Simulation summary

With RPBE//rev-vdW-DF2, we obtain for SiH3CH3 adsorbed on Si-terminated tetragonal MoSi2(112) precovered with 6.5 Br per nm² (1.24 nm² cell) (remark: the same calculation in rev-vdW-DF2 missed its lab check on clean surfaces; the surface itself rearranges; the layer has a lower arrangement that the search missed) a ΔE_ads (negative for stable adsorption) of 0.31 eV and a ΔE_ads relative to the clean surface (positive = weaker adsorption) of 0.17 eV.

With optB88-vdW//rev-vdW-DF2, we obtain for SiCl4 on Si-terminated Mo3Si(110) with 7.4 Br atoms per nm² preadsorbed (cell cross-section 1.35 nm^2) (remark: the same calculation in rev-vdW-DF2 missed its lab check on clean surfaces) a ΔE_ads (negative for stable adsorption) of -0.47 eV and a ΔE_ads relative to the clean surface (positive = weaker adsorption) of 0.06 eV.